DFT results

PBE0-D3(BJ) predicts that gaseous AlCpI2 has a shortest bond length from the central Al to a ligand C atom of 2.214 Å, a r_max(Al–C) between the central atom and its ligands of 2.234 Å, a d(Al-I), central atom to ligand of 2.517 Å, an IAO atomic charge at the Al center of 0.78 e and an atoms-in-molecules (AIM) charge of the central Al of 2.27 e.